{"formula": "tetragonal LaBC", "sg": "I4mm, no. 107", "xc": "optB86b-vdW", "remark": "doubtful: it includes the strain energy of another functional's geometry", "ΔH_mix relative to LaC2 (I4/mmm) and LaB2 (I4/mmm) [meV per atom]": -9.553}